First-principles data

| Compound | Space group | Case | Method | Distance between Co and its closest neighboring atom at the core [Å] | Löwdin charge on Co at the dislocation core [e] | Separation between the most favourable binding site and the centre of the dislocation core [Å] | ΔV/V (Voronoi) of its most favorable site in the clean core [%] |
|---|---|---|---|---|---|---|---|
| Ta (tantalum) | Im-3m, cubic | Co on Ta's site at the 1/2⟨111⟩ edge dislocation, dislocation with b = 1/2⟨111⟩ lying along ⟨112⟩ in the (110) slip plane, defect–image distance 8.0 Å along the line | GGA-PBEsol | 2.42 | 0.41 | 0.9 | -2.7 |